Computed values

Within HSE06+D3, AsSBr (P21/c) is found to have a calculated bandgap of 2.75 eV. As measured, AsSBr (phase not stated) has an optical gap of 2.67 eV (absorption edge). Within DFT (r2SCAN), La14Na2Ge7Te8 (No. 12) is found to have a shear elastic modulus of 26 GPa and a Young's modulus (Y) of 65 GPa. Within DFT (r2SCAN), SnAl3MgN5 (No. 4) is found to have a formation energy per atom of -1.15 eV atom⁻¹. Within DFT (r2SCAN), Co8TlLi7C32O32 (0001) (No. 160) (no spin) is found to have an E_surf of 0.13 J m-2. Within DD-r2SCANH with spin-orbit coupling, SnCuBiO2S (No. 129) is found to have a calculated bandgap of 1.23 eV. W11Na4Si18 (No. 129) was studied in r2SCAN+rVV10, where its net spin moment equals 0.00 μ_B/atom. Within r2SCAN+rVV10, the silver interstitial (Ag(i)) in TiCd14Te16 (No. 111) is found to have an interstitial silver binding energy of -0.10 eV, an effective volume of one added silver atom of 21.6 Å³ and a ΔM_tot of the cell on adding one Ag atom of 1 μ_B. NiSr2Si2 (20-1) (No. 12) (no spin) was studied in DFT (r2SCAN), where its E_surf equals 0.60 J m-2. ZrSi2N4 (No. 194) (no spin) was studied in DFT (r2SCAN), where its V/N equals 11.2 Å^3/atom. Within r2SCAN+U+rVV10, VO2F (P21/c) is found to have a calculated Eg^dir of 2.09 eV. BaPbO2 (P21/c) was studied in hybrid DFT (HSE06), where its calculated Eg^dir equals 3.04 eV and its calculated band gap including spin-orbit coupling equals 2.80 eV. Al2GaZnSiN5 (No. 4) was studied in hybrid DFT (HSE06), where its V/N equals 10.5 Å^3/atom. Within DFT (r2SCAN), Zr6Sc3C8 (No. 162) (remark: the magnetic order is undecided) is found to have a highest magnetic moment on any atom of 0.03 μ_B, a spontaneous magnetization of 0.04 T and a spin polarization ratio at the Fermi energy (absolute value) of 52 %. Within hybrid DFT (HSE06), Y3BiS6 (P21/m) is found to have a net spin moment of 0.00 μ_B/atom. strontium uranate (101) (No. 57) was studied in DFT (r2SCAN), where its E_surf equals 0.94 J m-2. AgCsTe (001) (No. 51) was studied in DFT (r2SCAN), where its ionization potential equals 3.59 eV. calcium pyrotantalate (001) (No. 4) was studied in DFT (r2SCAN), where its ionization potential equals 6.43 eV. Within r2SCAN+rVV10, Hf7Ta2HgGa2C6Bi2 (No. 166) is found to have a formation energy per atom of -0.79 eV atom⁻¹. Mo3Ge5 (No. 118) was studied in DFT (r2SCAN), where its V/N equals 16.1 Å^3/atom. Cd6Te5S (Cm) was studied in DD-r2SCANH with spin-orbit coupling, where its calculated bandgap equals 1.49 eV. Mg4CuO5 (No. 58) was studied in r2SCAN+U, where its V/N equals 9.4 Å^3/atom. Cs2(N3)Br (I4/mmm) was studied in r2SCAN+rVV10, where its mass per unit volume equals 3.90 g/cc, its energy relative to competing phases equals 15 meV per atom and its E_coh equals 3.75 eV atom⁻¹. Ba4Pm2Cu5TaO14 (P4/mbm) was studied in DFT (r2SCAN) (remark: 4f moments left out), where its highest magnetic moment on any atom equals 0.50 μ_B, its spontaneous magnetization equals 0.00 T, its spin polarization ratio at the Fermi energy (absolute value) equals 0.00 % and its energy by which FM order is favored over the best competing order equals -64 meV per magnetic atom. Within DFT (r2SCAN), TaHf (No. 129) is found to have a formation energy per atom of 0.10 eV atom⁻¹.